Relaxed structures from a DFT study of O3 adsorbed on Ru(0001) precovered with 1.3 hfac per nm²

They can include metastable forms and reference structures, such as a clean host or a free molecule. Learned potentials proposed many of the starting structures, and made any amorphous part.

A slab (C10F12H2O7Ru100), relaxed in rev-vdW-DF2 with the first 50 atoms held:
131
Lattice="13.5531 0 0 -6.7765 11.7373 0 0 0 25" pbc="T T F"
Ru 0 1.565 6
Ru 2.711 1.565 6
Ru 5.421 1.565 6
Ru 8.132 1.565 6
Ru 10.842 1.565 6
Ru -1.355 3.912 6
Ru 1.355 3.912 6
Ru 4.066 3.912 6
Ru 6.777 3.912 6
Ru 9.487 3.912 6
Ru -2.711 6.26 6
Ru 0 6.26 6
Ru 2.711 6.26 6
Ru 5.421 6.26 6
Ru 8.132 6.26 6
Ru -4.066 8.607 6
Ru -1.355 8.607 6
Ru 1.355 8.607 6
Ru 4.066 8.607 6
Ru 6.776 8.607 6
Ru -5.421 10.955 6
Ru -2.711 10.955 6
Ru 0 10.955 6
Ru 2.711 10.955 6
Ru 5.421 10.955 6
Ru 1.355 0.782 8.138
Ru 4.066 0.782 8.138
Ru 6.777 0.782 8.138
Ru 9.487 0.782 8.138
Ru 12.198 0.782 8.138
Ru 0 3.13 8.138
Ru 2.711 3.13 8.138
Ru 5.421 3.13 8.138
Ru 8.132 3.13 8.138
Ru 10.843 3.13 8.138
Ru -1.355 5.477 8.138
Ru 1.355 5.477 8.138
Ru 4.066 5.477 8.138
Ru 6.777 5.477 8.138
Ru 9.487 5.477 8.138
Ru -2.711 7.825 8.138
Ru 0 7.825 8.138
Ru 2.711 7.825 8.138
Ru 5.421 7.825 8.138
Ru 8.132 7.825 8.138
Ru -4.066 10.172 8.138
Ru -1.355 10.172 8.138
Ru 1.355 10.172 8.138
Ru 4.066 10.172 8.138
Ru 6.777 10.172 8.138
Ru 10.837 1.548 10.244
Ru 8.136 1.576 10.241
Ru 6.8 3.917 10.242
Ru -0.007 1.573 10.272
Ru 2.708 1.552 10.28
Ru 5.412 1.566 10.261
Ru -1.343 3.904 10.262
Ru 1.366 3.936 10.348
Ru 4.088 3.917 10.294
Ru 9.494 3.927 10.265
Ru -2.705 6.266 10.281
Ru 0.011 6.255 10.304
Ru 2.717 6.254 10.258
Ru 5.431 6.254 10.275
Ru 8.129 6.269 10.283
Ru -4.061 8.605 10.279
Ru -1.358 8.611 10.268
Ru 1.354 8.604 10.287
Ru 4.075 8.612 10.278
Ru 6.788 8.606 10.276
Ru -2.7 10.948 10.271
Ru -5.408 10.957 10.278
Ru 0.001 10.959 10.271
Ru 2.71 10.95 10.264
Ru 5.427 10.954 10.266
Ru 1.305 0.802 12.34
Ru 9.459 0.759 12.311
Ru 2.781 3.051 12.348
Ru 8.162 3.134 12.306
Ru 10.764 3.093 12.342
Ru -1.364 5.41 12.341
Ru 6.783 5.484 12.335
Ru 9.467 5.497 12.33
Ru -2.728 7.82 12.323
Ru 8.144 7.819 12.342
Ru 5.482 7.853 12.323
Ru 6.784 10.141 12.328
Ru -4.096 10.153 12.325
Ru 1.387 10.162 12.337
Ru 4.063 10.17 12.325
Ru 12.152 0.739 12.401
Ru 6.806 0.793 12.376
Ru 5.449 3.171 12.392
Ru 4.197 5.457 12.375
Ru -0.038 7.846 12.383
Ru 2.766 7.957 12.374
Ru -1.368 10.209 12.356
Ru 4.003 0.739 12.46
Ru 0.063 3.144 12.489
Ru 1.333 5.545 12.519
O 2.918 6.369 13.5
O 0.543 1.782 14.109
O 3.619 2.067 14.124
O -0.983 4.135 14.07
O -1.751 11.352 14.118
C 11.459 3.345 14.323
O 0.054 7.333 14.266
C 6.154 0.379 14.366
C -0.669 1.157 14.369
C 4.851 2.642 14.387
O 0.597 6.071 14.368
C 6.055 1.821 14.457
C 11.644 1.902 14.452
F 0.746 10.22 14.94
H 10.831 1.383 14.965
H 6.894 2.307 14.961
F 7.169 10.836 15.032
F 10.178 5.24 15.057
C 13.03 0.041 15.405
C 10.551 3.969 15.381
F 3.708 4.5 15.364
C 0.328 11.456 15.36
C 4.76 3.674 15.511
F 8.22 0.462 15.566
F 9.414 3.245 15.553
F 5.887 4.431 15.592
F 5.083 11.134 15.622
F -0.102 0.544 16.584
F 11.172 4.039 16.576
F -0.269 11.27 16.552
F 4.616 3.046 16.706

A slab (C10F12H2O7Ru100), relaxed in rev-vdW-DF2 with the first 50 atoms held:
131
Lattice="13.5531 0 0 -6.7765 11.7373 0 0 0 25" pbc="T T F"
Ru 0 1.565 6
Ru 2.711 1.565 6
Ru 5.421 1.565 6
Ru 8.132 1.565 6
Ru 10.842 1.565 6
Ru -1.355 3.912 6
Ru 1.355 3.912 6
Ru 4.066 3.912 6
Ru 6.777 3.912 6
Ru 9.487 3.912 6
Ru -2.711 6.26 6
Ru 0 6.26 6
Ru 2.711 6.26 6
Ru 5.421 6.26 6
Ru 8.132 6.26 6
Ru -4.066 8.607 6
Ru -1.355 8.607 6
Ru 1.355 8.607 6
Ru 4.066 8.607 6
Ru 6.776 8.607 6
Ru -5.421 10.955 6
Ru -2.711 10.955 6
Ru 0 10.955 6
Ru 2.711 10.955 6
Ru 5.421 10.955 6
Ru 1.355 0.782 8.138
Ru 4.066 0.782 8.138
Ru 6.777 0.782 8.138
Ru 9.487 0.782 8.138
Ru 12.198 0.782 8.138
Ru 0 3.13 8.138
Ru 2.711 3.13 8.138
Ru 5.421 3.13 8.138
Ru 8.132 3.13 8.138
Ru 10.843 3.13 8.138
Ru -1.355 5.477 8.138
Ru 1.355 5.477 8.138
Ru 4.066 5.477 8.138
Ru 6.777 5.477 8.138
Ru 9.487 5.477 8.138
Ru -2.711 7.825 8.138
Ru 0 7.825 8.138
Ru 2.711 7.825 8.138
Ru 5.421 7.825 8.138
Ru 8.132 7.825 8.138
Ru -4.066 10.172 8.138
Ru -1.355 10.172 8.138
Ru 1.355 10.172 8.138
Ru 4.066 10.172 8.138
Ru 6.777 10.172 8.138
Ru 2.708 1.563 10.247
Ru -2.703 6.265 10.243
Ru 2.704 10.951 10.238
Ru -0.003 1.567 10.269
Ru 5.419 1.568 10.272
Ru 8.132 1.562 10.293
Ru 10.849 1.554 10.258
Ru -1.35 3.921 10.289
Ru 1.366 3.921 10.268
Ru 4.071 3.91 10.265
Ru 6.775 3.914 10.284
Ru 9.512 3.94 10.307
Ru -0.005 6.258 10.289
Ru 2.717 6.268 10.275
Ru 5.417 6.251 10.295
Ru 8.155 6.256 10.273
Ru -4.057 8.608 10.294
Ru -1.356 8.604 10.29
Ru 1.365 8.61 10.269
Ru 4.065 8.608 10.272
Ru 6.786 8.618 10.277
Ru -5.419 10.94 10.274
Ru -2.707 10.954 10.268
Ru 0.004 10.964 10.27
Ru 5.421 10.96 10.268
Ru 1.377 0.783 12.302
Ru 8.183 3.148 12.325
Ru 10.886 3.054 12.342
Ru 0.044 3.171 12.322
Ru 1.337 5.501 12.332
Ru 6.81 5.546 12.333
Ru 2.708 7.813 12.331
Ru 5.389 7.83 12.315
Ru 0.064 7.86 12.326
Ru -1.355 10.145 12.332
Ru -4.059 10.15 12.343
Ru 1.323 10.171 12.315
Ru 4.025 0.748 12.386
Ru 6.768 0.812 12.358
Ru 9.455 0.762 12.376
Ru 2.668 3.118 12.392
Ru 5.484 3.174 12.438
Ru -1.238 5.438 12.388
Ru 4.083 5.474 12.365
Ru -2.675 7.928 12.401
Ru 8.072 7.859 12.384
Ru 4.019 10.142 12.374
Ru 6.8 10.204 12.367
Ru 12.262 0.836 12.465
Ru 9.484 5.474 12.467
O -2.532 6.324 13.535
O 7.473 6.582 13.995
O 5.97 1.833 14.072
O 11.333 1.903 14.105
O 4.561 4.275 14.077
O 5.957 11.183 14.079
C 10.197 1.132 14.342
C 4.741 1.235 14.334
C 3.433 3.506 14.342
O 8.611 5.72 14.266
C 4.72 10.594 14.331
C 3.541 2.057 14.442
C 3.528 11.422 14.447
F 8.709 2.955 14.884
H 2.716 1.58 14.976
F 5.667 8.474 14.964
H 2.695 10.942 14.964
F 2.173 5.417 15.084
F -1.002 10.933 15.085
C 4.856 0.151 15.407
C 9.273 1.794 15.365
C 2.544 4.147 15.409
C 4.821 9.472 15.362
F 1.41 3.435 15.613
F 3.619 8.898 15.604
F -3.101 11.259 15.614
F 8.259 0.987 15.733
F 9.954 2.143 16.474
F 5.302 9.935 16.535
F 5.25 0.684 16.585
F 3.199 4.224 16.588

A slab (C10F12H2O7Ru100), relaxed in rev-vdW-DF2 with the first 50 atoms held:
131
Lattice="13.5531 0 0 -6.7765 11.7373 0 0 0 25" pbc="T T F"
Ru 0 1.565 6
Ru 2.711 1.565 6
Ru 5.421 1.565 6
Ru 8.132 1.565 6
Ru 10.842 1.565 6
Ru -1.355 3.912 6
Ru 1.355 3.912 6
Ru 4.066 3.912 6
Ru 6.777 3.912 6
Ru 9.487 3.912 6
Ru -2.711 6.26 6
Ru 0 6.26 6
Ru 2.711 6.26 6
Ru 5.421 6.26 6
Ru 8.132 6.26 6
Ru -4.066 8.607 6
Ru -1.355 8.607 6
Ru 1.355 8.607 6
Ru 4.066 8.607 6
Ru 6.776 8.607 6
Ru -5.421 10.955 6
Ru -2.711 10.955 6
Ru 0 10.955 6
Ru 2.711 10.955 6
Ru 5.421 10.955 6
Ru 1.355 0.782 8.138
Ru 4.066 0.782 8.138
Ru 6.777 0.782 8.138
Ru 9.487 0.782 8.138
Ru 12.198 0.782 8.138
Ru 0 3.13 8.138
Ru 2.711 3.13 8.138
Ru 5.421 3.13 8.138
Ru 8.132 3.13 8.138
Ru 10.843 3.13 8.138
Ru -1.355 5.477 8.138
Ru 1.355 5.477 8.138
Ru 4.066 5.477 8.138
Ru 6.777 5.477 8.138
Ru 9.487 5.477 8.138
Ru -2.711 7.825 8.138
Ru 0 7.825 8.138
Ru 2.711 7.825 8.138
Ru 5.421 7.825 8.138
Ru 8.132 7.825 8.138
Ru -4.066 10.172 8.138
Ru -1.355 10.172 8.138
Ru 1.355 10.172 8.138
Ru 4.066 10.172 8.138
Ru 6.777 10.172 8.138
Ru 8.155 1.573 10.25
Ru -4.054 8.618 10.24
Ru 0.003 1.564 10.29
Ru 2.708 1.572 10.274
Ru 5.427 1.555 10.295
Ru 10.854 1.573 10.284
Ru -1.354 3.909 10.268
Ru 1.354 3.92 10.274
Ru 4.062 3.917 10.284
Ru 6.792 3.915 10.271
Ru 9.486 3.917 10.286
Ru -2.721 6.269 10.277
Ru 0.012 6.256 10.281
Ru 2.712 6.267 10.275
Ru 5.426 6.25 10.271
Ru 8.126 6.267 10.276
Ru -1.343 8.602 10.277
Ru 1.355 8.61 10.28
Ru 4.064 8.617 10.282
Ru 6.77 8.6 10.258
Ru -5.405 10.97 10.254
Ru -2.693 10.972 10.296
Ru -0.001 10.952 10.251
Ru 2.723 10.968 10.267
Ru 5.432 10.951 10.283
Ru 9.523 0.801 12.316
Ru 12.207 0.805 12.344
Ru 8.136 3.134 12.327
Ru 10.835 3.13 12.339
Ru 5.47 3.165 12.329
Ru 4.035 5.434 12.322
Ru -1.421 5.508 12.309
Ru 9.504 5.464 12.339
Ru -2.746 7.813 12.317
Ru 2.678 7.798 12.336
Ru -4.073 10.118 12.299
Ru 1.285 0.739 12.387
Ru 4.146 0.712 12.421
Ru 6.8 0.809 12.358
Ru -0.068 3.179 12.434
Ru 2.734 3.183 12.365
Ru 1.326 5.452 12.412
Ru 6.733 5.504 12.366
Ru 5.353 7.781 12.448
Ru 8.158 7.835 12.394
Ru -0.038 7.862 12.357
Ru 4.095 10.137 12.358
Ru 1.381 10.191 12.378
Ru 6.794 10.204 12.371
Ru -1.413 10.137 12.459
O 2.677 1.578 13.507
O 6.331 6.687 14.119
O -0.405 9.019 14.127
O 4.948 9.155 14.102
O -1.761 11.484 14.152
O 0.314 3.697 14.281
O 1.056 4.895 14.283
C 6.262 0.325 14.362
C 7.458 7.447 14.378
C 6.183 9.732 14.362
C 0.727 9.766 14.389
C 7.369 8.892 14.472
C 0.664 11.208 14.475
F 2.234 7.923 14.836
F 5.294 2.426 15.016
F 8.775 5.532 15.007
H -5.34 9.368 14.977
H 1.521 11.677 14.962
F 11.956 0.067 15.056
C 6.192 1.46 15.381
C 8.385 6.786 15.395
C 1.665 9.07 15.371
C 6.088 10.843 15.405
F 7.391 2.07 15.544
F -4.042 7.507 15.601
F -6.278 11.462 15.594
F 2.68 9.86 15.763
F 0.997 8.666 16.466
F 5.795 1.007 16.589
F 7.763 6.641 16.585
F 5.684 10.351 16.597

A slab (C10F12H2O7Ru100), relaxed in rev-vdW-DF2 with the first 50 atoms held:
131
Lattice="13.5531 0 0 -6.7765 11.7373 0 0 0 25" pbc="T T F"
Ru 0 1.565 6
Ru 2.711 1.565 6
Ru 5.421 1.565 6
Ru 8.132 1.565 6
Ru 10.842 1.565 6
Ru -1.355 3.912 6
Ru 1.355 3.912 6
Ru 4.066 3.912 6
Ru 6.777 3.912 6
Ru 9.487 3.912 6
Ru -2.711 6.26 6
Ru 0 6.26 6
Ru 2.711 6.26 6
Ru 5.421 6.26 6
Ru 8.132 6.26 6
Ru -4.066 8.607 6
Ru -1.355 8.607 6
Ru 1.355 8.607 6
Ru 4.066 8.607 6
Ru 6.776 8.607 6
Ru -5.421 10.955 6
Ru -2.711 10.955 6
Ru 0 10.955 6
Ru 2.711 10.955 6
Ru 5.421 10.955 6
Ru 1.355 0.782 8.138
Ru 4.066 0.782 8.138
Ru 6.777 0.782 8.138
Ru 9.487 0.782 8.138
Ru 12.198 0.782 8.138
Ru 0 3.13 8.138
Ru 2.711 3.13 8.138
Ru 5.421 3.13 8.138
Ru 8.132 3.13 8.138
Ru 10.843 3.13 8.138
Ru -1.355 5.477 8.138
Ru 1.355 5.477 8.138
Ru 4.066 5.477 8.138
Ru 6.777 5.477 8.138
Ru 9.487 5.477 8.138
Ru -2.711 7.825 8.138
Ru 0 7.825 8.138
Ru 2.711 7.825 8.138
Ru 5.421 7.825 8.138
Ru 8.132 7.825 8.138
Ru -4.066 10.172 8.138
Ru -1.355 10.172 8.138
Ru 1.355 10.172 8.138
Ru 4.066 10.172 8.138
Ru 6.777 10.172 8.138
Ru 2.711 1.557 10.243
Ru 8.128 1.564 10.244
Ru 6.782 8.612 10.238
Ru 5.411 1.54 10.285
Ru 0.017 1.558 10.305
Ru 10.845 1.567 10.279
Ru -1.359 3.916 10.258
Ru 1.361 3.905 10.319
Ru 4.051 3.91 10.29
Ru 6.778 3.918 10.265
Ru 9.501 3.912 10.279
Ru -2.7 6.242 10.299
Ru 2.714 6.237 10.289
Ru -0.008 6.253 10.26
Ru 5.428 6.253 10.269
Ru 8.117 6.261 10.258
Ru -4.067 8.601 10.26
Ru -1.349 8.616 10.292
Ru 1.343 8.602 10.3
Ru 4.077 8.614 10.285
Ru 0.012 10.946 10.26
Ru 2.705 10.949 10.267
Ru 5.417 10.939 10.267
Ru -5.416 10.96 10.281
Ru -2.703 10.954 10.297
Ru 12.221 0.73 12.324
Ru 5.479 3.104 12.307
Ru 8.152 3.101 12.301
Ru 9.423 5.493 12.34
Ru -2.727 7.831 12.325
Ru 2.745 7.808 12.317
Ru -4.056 10.115 12.322
Ru 6.793 10.207 12.316
Ru 1.275 0.73 12.402
Ru 4.108 0.742 12.389
Ru 6.742 0.834 12.413
Ru 9.496 0.837 12.385
Ru 0.002 3.081 12.39
Ru 10.776 3.081 12.393
Ru 2.701 3.195 12.399
Ru 1.471 5.423 12.408
Ru 4.074 5.424 12.379
Ru -1.396 5.476 12.429
Ru -0.004 7.819 12.369
Ru 5.426 7.856 12.374
Ru 8.143 7.877 12.371
Ru -1.327 10.151 12.374
Ru 4.03 10.172 12.353
Ru 6.785 5.392 12.469
Ru 1.366 10.062 12.479
O 2.69 1.562 13.529
O -1.408 3.811 13.598
O 0.098 6.268 13.581
O 5.356 5.663 14.082
O 8.181 5.69 14.101
O -0.032 10.344 14.091
O 2.765 10.367 14.087
C 5.446 7.03 14.336
C 8.07 7.059 14.335
C 2.667 11.733 14.339
C 8.127 0.617 14.442
C 6.75 7.671 14.44
C 0.049 11.705 14.364
F 3.115 7.397 14.877
H 8.12 1.573 14.972
F -3.182 7.265 15.008
H 6.739 8.635 14.953
F 11.736 0.167 15.052
F -2.174 11.649 15.258
C 10.444 0.445 15.404
C 4.407 7.483 15.362
C 9.081 7.538 15.376
C 5.857 0.374 15.474
F 5.787 1.721 15.61
F 10.369 1.772 15.64
F -4.553 8.873 15.584
F 4.593 8.758 15.748
F 4.44 6.702 16.459
F 8.883 6.923 16.561
F 3.443 11.54 16.572
F -0.511 11.605 16.662

A slab (C10F12H2O7Ru100), relaxed in rev-vdW-DF2 with the first 50 atoms held:
131
Lattice="13.5531 0 0 -6.7765 11.7373 0 0 0 27.5" pbc="T T F"
Ru 0 1.565 6
Ru 2.711 1.565 6
Ru 5.421 1.565 6
Ru 8.132 1.565 6
Ru 10.842 1.565 6
Ru -1.355 3.912 6
Ru 1.355 3.912 6
Ru 4.066 3.912 6
Ru 6.777 3.912 6
Ru 9.487 3.912 6
Ru -2.711 6.26 6
Ru 0 6.26 6
Ru 2.711 6.26 6
Ru 5.421 6.26 6
Ru 8.132 6.26 6
Ru -4.066 8.607 6
Ru -1.355 8.607 6
Ru 1.355 8.607 6
Ru 4.066 8.607 6
Ru 6.776 8.607 6
Ru -5.421 10.955 6
Ru -2.711 10.955 6
Ru 0 10.955 6
Ru 2.711 10.955 6
Ru 5.421 10.955 6
Ru 1.355 0.782 8.138
Ru 4.066 0.782 8.138
Ru 6.777 0.782 8.138
Ru 9.487 0.782 8.138
Ru 12.198 0.782 8.138
Ru 0 3.13 8.138
Ru 2.711 3.13 8.138
Ru 5.421 3.13 8.138
Ru 8.132 3.13 8.138
Ru 10.843 3.13 8.138
Ru -1.355 5.477 8.138
Ru 1.355 5.477 8.138
Ru 4.066 5.477 8.138
Ru 6.777 5.477 8.138
Ru 9.487 5.477 8.138
Ru -2.711 7.825 8.138
Ru 0 7.825 8.138
Ru 2.711 7.825 8.138
Ru 5.421 7.825 8.138
Ru 8.132 7.825 8.138
Ru -4.066 10.172 8.138
Ru -1.355 10.172 8.138
Ru 1.355 10.172 8.138
Ru 4.066 10.172 8.138
Ru 6.777 10.172 8.138
Ru -1.363 8.604 10.245
Ru 0.002 1.564 10.274
Ru 2.706 1.564 10.293
Ru 5.424 1.568 10.279
Ru 8.124 1.563 10.281
Ru 10.857 1.571 10.264
Ru -1.348 3.925 10.257
Ru 1.361 3.904 10.289
Ru 4.074 3.915 10.287
Ru 6.769 3.916 10.285
Ru 9.481 3.911 10.273
Ru -2.716 6.257 10.264
Ru 0.013 6.261 10.267
Ru 2.718 6.263 10.286
Ru 5.426 6.254 10.272
Ru 8.131 6.255 10.274
Ru -4.072 8.61 10.267
Ru 1.355 8.615 10.27
Ru 4.063 8.588 10.285
Ru 6.777 8.599 10.275
Ru -5.409 10.957 10.282
Ru -2.711 10.959 10.273
Ru -0.002 10.951 10.265
Ru 2.702 10.96 10.283
Ru 5.431 10.955 10.279
Ru 4.044 0.791 12.338
Ru 6.815 0.762 12.349
Ru 9.567 0.81 12.331
Ru 5.431 3.126 12.336
Ru 8.11 3.146 12.336
Ru 2.75 3.153 12.341
Ru -1.362 5.517 12.319
Ru 1.364 5.456 12.336
Ru 4.072 5.481 12.338
Ru 6.782 5.475 12.341
Ru 9.49 5.483 12.332
Ru -2.745 7.806 12.316
Ru 5.435 7.81 12.34
Ru 8.133 7.817 12.334
Ru 4.12 10.129 12.307
Ru 6.789 10.105 12.325
Ru -4.067 10.152 12.334
Ru 1.346 0.749 12.365
Ru 12.204 0.703 12.445
Ru 0.02 3.191 12.419
Ru 10.835 3.194 12.378
Ru -0.036 7.792 12.384
Ru 2.709 7.849 12.369
Ru -1.413 10.154 12.387
Ru 1.417 10.208 12.446
O 0.048 0.919 14.059
O 10.792 0.972 14.082
O 1.883 8.897 14.079
O 0.483 11.326 14.081
C 10.909 2.338 14.33
C 0.651 8.305 14.342
C -0.653 10.568 14.336
C -0.027 2.275 14.358
C -1.319 2.939 14.457
C -0.553 9.122 14.454
F 4.769 0.741 14.911
F 8.608 2.534 14.999
H -1.299 3.888 14.998
H -1.373 8.644 14.996
F 2.272 2.408 15.062
F 1.785 6.354 15.118
C 9.897 2.806 15.376
C 0.784 7.226 15.414
C -1.581 11.24 15.35
C 0.979 2.63 15.452
F 9.977 4.138 15.597
F -0.361 6.51 15.555
F -2.691 10.51 15.581
F 0.889 3.921 15.823
F 0.771 1.865 16.545
F -0.955 11.453 16.517
F 10.093 2.178 16.552
F 1.078 7.767 16.614
O -1.936 8.384 17.504
O -1.766 7.647 18.553
O -0.917 8.045 19.423

A slab (C10F12H2O7Ru100), relaxed in rev-vdW-DF2 with the first 50 atoms held:
131
Lattice="13.5531 0 0 -6.7765 11.7373 0 0 0 27.5" pbc="T T F"
Ru 0 1.565 6
Ru 2.711 1.565 6
Ru 5.421 1.565 6
Ru 8.132 1.565 6
Ru 10.842 1.565 6
Ru -1.355 3.912 6
Ru 1.355 3.912 6
Ru 4.066 3.912 6
Ru 6.777 3.912 6
Ru 9.487 3.912 6
Ru -2.711 6.26 6
Ru 0 6.26 6
Ru 2.711 6.26 6
Ru 5.421 6.26 6
Ru 8.132 6.26 6
Ru -4.066 8.607 6
Ru -1.355 8.607 6
Ru 1.355 8.607 6
Ru 4.066 8.607 6
Ru 6.776 8.607 6
Ru -5.421 10.955 6
Ru -2.711 10.955 6
Ru 0 10.955 6
Ru 2.711 10.955 6
Ru 5.421 10.955 6
Ru 1.355 0.782 8.138
Ru 4.066 0.782 8.138
Ru 6.777 0.782 8.138
Ru 9.487 0.782 8.138
Ru 12.198 0.782 8.138
Ru 0 3.13 8.138
Ru 2.711 3.13 8.138
Ru 5.421 3.13 8.138
Ru 8.132 3.13 8.138
Ru 10.843 3.13 8.138
Ru -1.355 5.477 8.138
Ru 1.355 5.477 8.138
Ru 4.066 5.477 8.138
Ru 6.777 5.477 8.138
Ru 9.487 5.477 8.138
Ru -2.711 7.825 8.138
Ru 0 7.825 8.138
Ru 2.711 7.825 8.138
Ru 5.421 7.825 8.138
Ru 8.132 7.825 8.138
Ru -4.066 10.172 8.138
Ru -1.355 10.172 8.138
Ru 1.355 10.172 8.138
Ru 4.066 10.172 8.138
Ru 6.777 10.172 8.138
Ru 5.413 1.562 10.246
Ru 10.84 1.545 10.285
Ru 0 1.557 10.275
Ru 2.705 1.567 10.267
Ru 8.132 1.572 10.27
Ru -1.346 3.913 10.28
Ru 1.367 3.915 10.282
Ru 4.066 3.917 10.272
Ru 6.774 3.909 10.265
Ru 9.479 3.918 10.283
Ru -2.696 6.266 10.265
Ru 0.002 6.26 10.273
Ru 2.707 6.258 10.292
Ru 5.424 6.263 10.279
Ru 8.125 6.258 10.282
Ru -4.071 8.606 10.273
Ru -1.348 8.62 10.257
Ru 1.361 8.6 10.288
Ru 4.074 8.61 10.288
Ru 6.769 8.611 10.285
Ru -5.422 10.949 10.274
Ru 5.426 10.948 10.272
Ru -2.716 10.952 10.264
Ru 0.013 10.956 10.267
Ru 2.718 10.958 10.286
Ru 1.356 0.775 12.334
Ru 4.031 0.764 12.316
Ru 12.212 0.768 12.34
Ru 0.013 3.063 12.325
Ru 2.711 3.11 12.334
Ru 10.897 3.088 12.307
Ru 4.043 5.485 12.336
Ru 9.568 5.506 12.332
Ru 2.751 7.846 12.343
Ru 5.431 7.818 12.337
Ru 8.112 7.841 12.338
Ru -4.062 10.179 12.333
Ru -1.362 10.214 12.32
Ru 1.364 10.15 12.335
Ru 4.071 10.177 12.34
Ru 6.782 10.17 12.342
Ru 6.742 0.748 12.385
Ru 9.487 0.806 12.37
Ru 5.362 3.115 12.391
Ru 8.196 3.167 12.443
Ru -1.348 5.399 12.448
Ru 1.346 5.444 12.364
Ru 6.815 5.457 12.35
Ru -2.716 7.891 12.378
Ru 0.019 7.887 12.414
O 8.664 1.857 14.077
O 7.266 4.286 14.081
O 0.051 5.619 14.061
O -2.759 5.672 14.083
C 7.433 1.264 14.339
C 6.129 3.53 14.336
C -2.64 7.038 14.335
C 6.228 2.082 14.438
C -0.025 6.976 14.358
C -1.316 7.635 14.471
H 5.404 1.602 14.97
F 4.787 5.428 14.974
F 2.287 7.11 15.019
F 8.603 7.244 14.975
H -1.296 8.582 15.017
F 1.792 11.079 15.181
C 7.557 0.208 15.434
C 5.222 4.19 15.375
C 0.999 7.345 15.431
C -3.662 7.508 15.372
F 4.119 3.45 15.627
F -3.58 8.837 15.594
F -0.363 11.228 15.576
F 0.924 8.64 15.777
F 5.876 4.374 16.538
F 0.811 6.598 16.538
F -3.488 6.874 16.546
F 7.82 0.787 16.627
O -0.689 9.185 18.277
O -1.161 9.691 19.363
O -2.411 9.969 19.394

A slab (C10F12H2O7Ru100), relaxed in rev-vdW-DF2 with the first 50 atoms held:
131
Lattice="13.5531 0 0 -6.7765 11.7373 0 0 0 25" pbc="T T F"
Ru 0 1.565 6
Ru 2.711 1.565 6
Ru 5.421 1.565 6
Ru 8.132 1.565 6
Ru 10.842 1.565 6
Ru -1.355 3.912 6
Ru 1.355 3.912 6
Ru 4.066 3.912 6
Ru 6.777 3.912 6
Ru 9.487 3.912 6
Ru -2.711 6.26 6
Ru 0 6.26 6
Ru 2.711 6.26 6
Ru 5.421 6.26 6
Ru 8.132 6.26 6
Ru -4.066 8.607 6
Ru -1.355 8.607 6
Ru 1.355 8.607 6
Ru 4.066 8.607 6
Ru 6.776 8.607 6
Ru -5.421 10.955 6
Ru -2.711 10.955 6
Ru 0 10.955 6
Ru 2.711 10.955 6
Ru 5.421 10.955 6
Ru 1.355 0.782 8.138
Ru 4.066 0.782 8.138
Ru 6.777 0.782 8.138
Ru 9.487 0.782 8.138
Ru 12.198 0.782 8.138
Ru 0 3.13 8.138
Ru 2.711 3.13 8.138
Ru 5.421 3.13 8.138
Ru 8.132 3.13 8.138
Ru 10.843 3.13 8.138
Ru -1.355 5.477 8.138
Ru 1.355 5.477 8.138
Ru 4.066 5.477 8.138
Ru 6.777 5.477 8.138
Ru 9.487 5.477 8.138
Ru -2.711 7.825 8.138
Ru 0 7.825 8.138
Ru 2.711 7.825 8.138
Ru 5.421 7.825 8.138
Ru 8.132 7.825 8.138
Ru -4.066 10.172 8.138
Ru -1.355 10.172 8.138
Ru 1.355 10.172 8.138
Ru 4.066 10.172 8.138
Ru 6.777 10.172 8.138
Ru 5.413 1.562 10.245
Ru 10.841 1.545 10.285
Ru 0.001 1.557 10.275
Ru 2.705 1.568 10.266
Ru 8.132 1.572 10.269
Ru -1.346 3.913 10.28
Ru 1.367 3.915 10.282
Ru 4.066 3.917 10.272
Ru 6.774 3.909 10.265
Ru 9.479 3.917 10.282
Ru -2.696 6.267 10.263
Ru 0.001 6.26 10.273
Ru 2.706 6.258 10.291
Ru 5.424 6.263 10.278
Ru 8.123 6.258 10.281
Ru -4.07 8.606 10.274
Ru -1.347 8.62 10.255
Ru 1.361 8.598 10.288
Ru 4.075 8.611 10.288
Ru 6.769 8.611 10.286
Ru -5.422 10.949 10.274
Ru 5.427 10.948 10.272
Ru -2.716 10.952 10.263
Ru 0.013 10.956 10.266
Ru 2.718 10.958 10.285
Ru 1.357 0.775 12.334
Ru 4.032 0.764 12.317
Ru 12.213 0.768 12.34
Ru 0.013 3.062 12.325
Ru 2.711 3.11 12.335
Ru 10.897 3.087 12.307
Ru 4.041 5.485 12.335
Ru 6.813 5.455 12.349
Ru 9.568 5.504 12.327
Ru 2.752 7.846 12.342
Ru 5.429 7.817 12.336
Ru 8.114 7.84 12.339
Ru 1.364 10.149 12.335
Ru -4.061 10.181 12.333
Ru -1.361 10.212 12.322
Ru 4.072 10.177 12.339
Ru 6.782 10.171 12.341
Ru 6.742 0.749 12.381
Ru 9.488 0.806 12.37
Ru 5.363 3.115 12.392
Ru 8.196 3.167 12.441
Ru -1.352 5.399 12.445
Ru 1.345 5.444 12.366
Ru -2.713 7.889 12.377
Ru 0.017 7.887 12.414
O 8.666 1.859 14.072
O 7.269 4.289 14.079
O 0.042 5.619 14.057
O -2.768 5.666 14.079
C 7.434 1.266 14.332
C 6.132 3.533 14.336
C -2.652 7.032 14.334
C 6.232 2.086 14.439
C -0.038 6.976 14.358
C -1.331 7.63 14.484
F 8.568 7.269 14.893
H 5.409 1.605 14.974
F 4.796 5.433 14.978
F 2.277 7.085 15.013
H -1.312 8.572 15.038
F 1.783 11.065 15.149
C -3.7 7.501 15.345
C 7.554 0.199 15.418
C 5.227 4.193 15.376
C 0.994 7.338 15.427
F -0.371 11.23 15.55
F 4.122 3.455 15.627
F -3.61 8.823 15.593
F 0.937 8.634 15.769
F 5.882 4.373 16.539
F 0.803 6.596 16.538
F -3.593 6.838 16.507
F 7.83 0.765 16.612
O -1.43 8.739 17.624
O 0.24 9.911 18.449
O -0.559 8.915 18.562
